At the r2SCAN level, SrIrSb (space group Pnma) shows a quadrupole coupling size (Ir) of 331 MHz and a highest NQR line (Ir) of 166 MHz.
According to r2SCAN with spin–orbit coupling, Pt2MnGa (space group I4/mmm) has an orbital moments (spins along c, Pt) of 0.039 μB, an orbital moments (spins along c, Mn) of 0.045 μB, an orbital moments (spins along c, Ga) of 0.001 μB, an orbital moments (spins along a, Pt) of 0.023 μB, an orbital moments (spins along a, Mn) of 0.028 μB and an orbital moments (spins along a, Ga) of -0.002 μB.